Simulation summary

r²SCAN with HSE06 band edges gives an Ir2Si/GaN(000-1) Schottky contact (remark: this method failed its lab check) an n-type Schottky barrier of 0.40 eV and a p-type Schottky barrier of 2.75 eV.

r²SCAN with HSE06 band edges gives AuGa2 on α-Ga2O3(0001) (remark: this method failed its lab check) an n-type Schottky barrier of 0.90 eV and a p-type Schottky barrier of 3.72 eV.